DFT results

CAN-SiO2 (360 K, 8 bar); PBE-D3(BJ); energy above the quartz form: 10.4 kJ/mol per T
lithium tin fluoride (Li2SnF6) in P-31m, no. 162; r2SCAN+rVV10; density-of-states mass of the electrons: 0.80 mₑ; electron mass in the lightest direction: 0.81 mₑ; electron mass in the heaviest direction: 0.81 mₑ; density-of-states mass of the holes: 23.65 mₑ; hole mass in the lightest direction: 6.52 mₑ; hole mass in the heaviest direction: 16.98 mₑ
AlAs grown in a hydrogen ambient (10^−1 bar, 900 °C, anion share 0.66) with Be at a doping level of 10^19.45 cm⁻³ and given a post-growth anneal at 450 °C; r2SCAN; log10 of the holes per cm³: 19.45; supersaturation: -0.284 eV
Tl primary knock-on atom in GaSb strained by +1%; PBEsol Born-Oppenheimer dynamics with relativistic knock-on kinematics; least electron energy that displaces: 408 keV
CsCaP in P4/nmm; r2SCAN+rVV10; bulk modulus: 26 GPa; shear modulus: 13 GPa; Young's modulus: 34 GPa
ZnSnAs2P12 in Pnma, no. 62, point defect H_i; the study of a defect (r2SCAN, against HSE06's band edges); defect's formation energy in mid-gap, under the growth that favours it: 1.59 eV
LiPbF3 in R3m, (10-11) surface; r2SCAN meta-GGA (remark: may be polar); surface energy: 0.66 J/m2
barium zirconium titanium oxide (Ba3ZrTi2O9) in P-3m1, no. 164; HSE06 hybrid DFT; computed least direct gap: 3.79 eV